Calculated properties

compound; space group; system; method; remark; surface energy per unit area [J/m2]
sodium ferrite; P31c, no. 159; (10-10) facet; r2SCAN meta-GGA; -; 0.69
Mn2CoBr6; Pnnm, no. 58; (123) facet; r2SCAN+rVV10; -; 0.28
FeAgF5; C2/c, no. 15; (10-2) facet; r2SCAN+U; -; 0.49
Al2Ru3MnZr6O2; R-3m, no. 166; (10-17) facet; r2SCAN meta-GGA; -; 2.06
SnGeS3; Pnma, no. 62; (001) facet; r2SCAN+rVV10; -; 0.18
Li3PO4; P-43n; (110) surface; r2SCAN meta-GGA; -; 0.49
Ti3BO; Pnma, no. 62; (301) facet; GGA-PBEsol; -; 2.65
HfScY2La3BaO12; P1, no. 1; (-112) facet; r2SCAN meta-GGA; -; 1.21
SrNaI3; R-3, no. 148; (10-14) facet; r2SCAN meta-GGA; -; 0.16
W3Al2N6; P6322, no. 182; (0001) facet; r2SCAN meta-GGA; may be polar; 2.43
caesium germanium iodide; R3m, no. 160; (10-14) facet; r2SCAN meta-GGA; -; 0.09
ZnRh5Mg2B2; P4/mbm, no. 127; (110) facet; r2SCAN meta-GGA; -; 1.89